Simulation summary

Compound & System & Method & Remark & Result \\
\hline
substoichiometric polar Pca2_1 ZrO2 with uncompensated oxygen vacancies occupying 1.56% of the O sublattice & biaxially strained (-2%) (001) film, Zr32O63 cell, single-domain polarization reversal passing through the tetragonal phase & HSE06 on r2SCAN+rVV10 geometries & - & computed bandgap energy (at the transition state) 2.27 eV \\
gas-phase dissociative ionization e⁻ + VCp(OH) → VCp + OH⁺ + 2 e⁻ & - & PBE0-D3(BJ)//ωB97X-D3(BJ) & not checked against measurements & reaction threshold energy from thermochemistry at 0 K 18.24 eV \\
LiNbO3-type LiTaO3 & Re_Li & HSE06 & this charge state isn't settled & nearest-neighbour distance dNN of Re (neighbour: O), charge +3 2.02 Å; distance of the Re atom from the lattice site, charge +3 0.23 Å; nearest-neighbour distance dNN of Re (neighbour: O), charge +2 2.05 Å; distance of the Re atom from the lattice site, charge +2 0.41 Å; nearest-neighbour distance dNN of Re (neighbour: O), charge 0 2.13 Å; distance of the Re atom from the lattice site, charge 0 0.49 Å \\
a-InGaZnO (In:Ga:Zn = 2:1:3) & In atom (bonded to 6 O; 3.88 Å from the defect) at an O vacancy with one H 2.6 Å away (charge -1; as H on metal; the missing O was bonded to 3 In and 1 Zn; the metals nearest to the vacant site are In at 1.8 Å, Zn at 2.3 Å, In at 2.3 Å, In at 2.6 Å and Zn at 2.8 Å) & r2SCAN & such values missed their lab check, which had only other elements; a learned potential made the glass; it may ionize in a larger cell; metals trap two of the electrons, and in HSE06 such forms are almost never as stable as charge +1 & nuclear quadrupole interaction constant C_Q(¹¹⁵In) 227 MHz; asymmetry parameter η of the electric field gradient tensor 0.72 \\
β-Si3N4(0001) with 6.0 × 10¹⁴ Si-H and 6.0 × 10¹⁴ NH cm⁻² & etch step (*N)2(*NH)SiH + HF(g) + H2O(g) → (*N)(*NH)SiHF + *NH + H2O(g) (HF breaking the Si-N back bond (to *N), with H2O as the proton's relay), A_cell = 1.50 nm² & transition-state theory on HSE06-D3(BJ)//r2SCAN+rVV10 with a CCSD(T) cluster correction & r2SCAN+rVV10 missed its lab check on barriers & log10 of the forward rate constant (s⁻¹) at 25 °C, starting from the adsorbed reactant -5.1; log10 of the forward rate constant (s⁻¹) at 250 °C, starting from the adsorbed reactant 2.4; log10 of the forward rate constant (s⁻¹) at 600 °C, starting from the adsorbed reactant 6.4 \\
MgO & (N_O–Ga_Mg) defect complex, charge +1, spin 1/2, about C2v symmetry, nucleus: Mg with 5 O at 2.04 to 2.13 Å and 1 N at 2.17 Å, 2.17 Å from the atom with the most spin, mean of 4 alike & HSE06 & - & net spin within the atom's Voronoi cell 0.015 electrons; integrated p spin density inside the atomic PAW sphere 0.003 electrons; integrated d spin density inside the atomic PAW sphere 0.002 electrons \\
the gas-phase protolysis SiF3OH + H2O → SiF2(OH)2 + HF & - & transition-state theory with Eckart tunneling on r2SCAN-D4//ωB97X-D3(BJ) & the same calculation in ωB97M-V missed its lab check on rates & log10 k at 100 °C (high-pressure limit, k in cm³ molecule⁻¹ s⁻¹) -25.8; log10 k at 200 °C (high-pressure limit, k in cm³ molecule⁻¹ s⁻¹) -23.4; log10 k at 300 °C (high-pressure limit, k in cm³ molecule⁻¹ s⁻¹) -21.7; log10 k at 400 °C (high-pressure limit, k in cm³ molecule⁻¹ s⁻¹) -20.5 \\
amorphous In-Ga-Zn oxide (In:Ga:Zn = 3:2:1) & Ga atom (bonded to 4 O at 1.81 to 1.90 Å), defect-free, quenched sample 3 & LAK on r2SCAN geometries & such values missed their lab check; a learned potential made the glass; the sign means little, as η is near 1 & ⁷¹Ga quadrupolar coupling constant C_Q -13.6 MHz \\
sapphire (Al2O3) & (Y_Al–Ga_Al) defect complex, charge +1, spin 1/2, about C1 symmetry, nucleus: Al with 6 O at 1.84 to 1.98 Å, 1.87 Å from the atom with the most spin & r2SCAN on HSE06 geometries & the isotropic part lacks core polarization & ²⁷Al Fermi contact coupling A_iso -17.4 MHz; ²⁷Al anisotropic hyperfine constant b (A∥ = a + 2b) 0.64 MHz \\
Al-terminated NiAl(100) with one Al atom in the surface plane replaced by Cu & - & RPBE on rescaled rev-vdW-DF2 geometries & the same calculation in rev-vdW-DF2 missed its lab check on pure metals; the clean slab may be magnetic & E_sub (Cu replacing Al, solid Cu and Al as references) 0.13 eV \\
adsorbed Mo monomer on Al(111) stretched biaxially by 1.5% & - & transition-state theory on PBEsol with r2SCAN+rVV10's prefactor & not checked against measurements; functionals disagree on its spin; the prefactor is assumed, and may be tenfold off; only a scale, as the barrier is under 3 kT & Γex per path for adatom exchange with a surface atom at 250 °C 2.2e+11 s⁻¹; Γex per path for adatom exchange with a surface atom at 400 °C 4.1e+11 s⁻¹ \\
adsorbate reaction SiF* + H* ⟶ HF* + Si* on the (100) surface of rhodium & - & harmonic transition-state theory on optB88-vdW//rev-vdW-DF2 & the same calculation in rev-vdW-DF2 missed its lab check on barriers & base-10 logarithm of the per-site forward rate constant in s⁻¹ at 200 °C and unit coverages -10.0; base-10 logarithm of the per-site forward rate constant in s⁻¹ at 300 °C and unit coverages -6.0; base-10 logarithm of the per-site forward rate constant in s⁻¹ at 400 °C and unit coverages -3.2; 300 °C reverse rate constant per site at unit coverages, log10(k/s⁻¹) 9.3 \\
gallium zinc oxide (amorphous, 1 Ga per 1 Zn) & Ga atom (with a share of the trapped electrons; neighbours O at 1.90, 1.90 and 1.92 Å; nearest metal Zn at 2.34 Å; 1.37 Å from the defect) at an O vacancy (charge 0; the missing O was bonded to 2 Ga and 1 Zn; nearest metals Ga at 1.4 Å, Zn at 1.9 Å, Ga at 2.0 Å, Ga at 3.3 Å and Ga at 3.4 Å) & r2SCAN ΔSCF & not checked against measurements; a learned potential made the glass & EB(Ga 2p) − ⟨EB(Ga 2p, defect-free film)⟩ -0.98 eV \\
fluorinated w-ZnO(10-10), 11.9 F nm⁻² & surface Zn atom (bonded to 2 O and F, and to Cl of the adsorbate; 1.2 Å below the adsorbate-free surface's top heavy atom) beside reacted SiMe3Cl (split into C3H9Si (on F) and Cl (on Zn)), surface coverage 0.75 nm⁻² & PBEsol ΔSCF on r2SCAN+rVV10 geometries & its lab check passed, but had no case like this; the surface is metastable, as it has a lower form; its calibration, in a metal, may not carry over; other products may be lower & Zn 2p3/2 binding energy (referenced to the vacuum level of the adsorbate-free surface, calibrated to one measured line) 1027.95 eV \\
indium gallium oxide (amorphous, 1 In per 5 Ga) & Ga atom (bonded to 4 O at 1.85 to 1.88 Å), defect-free, melt-quenched sample 3 & LAK on r2SCAN geometries & such values missed their lab check; a learned potential made the glass & ⁷¹Ga quadrupolar coupling constant C_Q -10.3 MHz \\
an As vacancy near the interface of Al2O3 on Ga-terminated GaAs(001) & 7.6 Å into the GaAs from interface 1, the upper cation-terminated (001) face of GaAs against Al2O3, at a site bonded to 4 Ga & TASK & one site in one model; the defect moves or rebonds away from this site; not converged with the cell's size; the same calculation in HSE06 missed its lab check & trap energy ET − EV for the -1/-3 transition, with respect to the GaAs valence band 0.95 eV \\